Simulation summary

| Formula | System | Functional | Remark | Result |
|---|---|---|---|---|
| reaction CHCHCHCHC* + O* → CCHCHCHC* + OH* on the Rh(111) surface | - | RPBE//rev-vdW-DF2 | not checked against measurements | reaction energy relative to isolated adsorbed species, without coadsorbate interactions 0.02 eV |
| NiCl<sub>2</sub>* + SiI<sub>3</sub>* → NiCl* + SiClI<sub>3</sub>* step on the (111) surface of NiSi with mixed Ni/Si termination | - | optB88-vdW//rev-vdW-DF2 | this method puts whole depositions too far uphill | reaction energy relative to isolated adsorbed species, without coadsorbate interactions 0.95 eV |
| reaction Cu(dmap)* → Cu* + dmap* on Cu(111) | dmap: 1-dimethylamino-2-propoxide | RPBE//rev-vdW-DF2 | this method puts whole depositions too far uphill | reaction energy relative to isolated adsorbed species, without coadsorbate interactions 0.52 eV |
| Mo(110) with 0.9 F/nm² on the terrace | etch step *MoF2 + *F → MoF3(g) (the Mo is an adatom, and takes F from the terrace), A = 1.12 nm² per surface cell | RPBE//r2SCAN+rVV10 | not checked against measurements; the open-shell product is less sure | reaction energy to the separated products 3.27 eV; E<sub>des</sub> of the product from its lowest-energy adsorbed state found 3.03 eV |
| hydroxylated monoclinic ZrO2(-111), with 4.5 bridging OH per nm² | reaction O-H* + Hf(NMe2)4 → O-Hf(NMe2)3* + HNMe2 (Hf(NMe2)4 = tetrakis(dimethylamido)hafnium) at a full inhibitor layer of butanal (bound by butanal + H* → C4H9O*; 3.0 per nm²), less one molecule per cell,, 1.33 nm² cell | ωB97M-V//r2SCAN+rVV10 | not checked against measurements; the separated products may be too high | reaction energy from the separated reactants to the separated products -2.70 eV |
| amorphous Si<sub>3</sub>N<sub>4</sub> film surface with NH<sub>2</sub> and NH site densities of 4.3 and 4.3 nm⁻², respectively | reaction N-H* + TaCl5 → N-TaCl4* + HCl, slab cell with a surface area of 1.16 nm² | HSE06-D3(BJ)//r2SCAN+rVV10 | not checked against measurements; its edge-sharing tetrahedra may be unusually reactive; one patch of a glass that a learned potential made; the adsorbed by-product has given its proton to another atom; the slab has a lower form | reaction energy with the products still adsorbed, referenced to the separated reactants -1.81 eV; product desorption energy 0.75 eV |
| the reaction SiH3N(CH3)2* → SiH2N(CH3)2* + H* on Si-terminated C54-TiSi2(111) | - | RPBE//rev-vdW-DF2 | not checked against measurements | reaction energy relative to isolated adsorbed species, without coadsorbate interactions -0.47 eV |
| surface reaction Ta(CH<sub>3</sub>O)<sub>2</sub>N* → Ta(CH<sub>3</sub>O)N* + CH<sub>3</sub>O* on the N termination of ε-phase TaN(10-11) | - | RPBE//rev-vdW-DF2 | this method puts whole depositions too far uphill | reaction energy relative to isolated adsorbed species, without coadsorbate interactions 0.15 eV |
| reaction CCCH<sub>2</sub>CH(O)O* + O* → CCCHCH(O)O* + OH* on the W(110) surface | - | RPBE//rev-vdW-DF2 | not checked against measurements | reaction energy relative to isolated adsorbed species, without coadsorbate interactions 1.60 eV |
| *Si(CH<sub>3</sub>)<sub>2</sub>(OC(CH<sub>3</sub>)(CHC(CH<sub>3</sub>)(O))) → *acac + *Si(CH<sub>3</sub>)<sub>2</sub> step on ruthenium (0001) | acac: acetylacetonate | RPBE//rev-vdW-DF2 | not checked against measurements | reaction energy relative to isolated adsorbed species, without coadsorbate interactions -0.13 eV |
| amorphous SiO<sub>2</sub> surface bearing 4.1 OH groups per nm² | reaction Ru(tmm)(CO)3 → Ru(tmm)(CO)2* + CO (Ru(tmm)(CO)3 = tricarbonyl(trimethylenemethane)ruthenium) at a full inhibitor layer of 2,2,6,6-tetramethyl-3,5-heptanedione (enol) (bound by Hthd + OH* → C11H19O2* + H2O; 1.4 per nm²), slab cell with a surface area of 1.45 nm² | optB88-vdW//r2SCAN+rVV10 | not checked against measurements; one patch of a glass that a learned potential made; the reference layer relaxed to a lower form; the slab has a lower form | reaction energy with the products still adsorbed, referenced to the separated reactants 0.94 eV |
| hydroxylated rutile SnO2(110), with 4.7 terminal OH and 4.7 bridging OH per nm² | reaction OH* + BuSH → SBu* + H2O (BuSH = butanethiol), slab cell with a surface area of 1.29 nm² | r2SCAN+rVV10 | not checked against measurements; sensitive to the slab's thickness | reaction energy with the products still adsorbed, referenced to the separated reactants -0.72 eV; reaction energy from the separated reactants to the separated products -0.14 eV; product desorption energy 0.58 eV |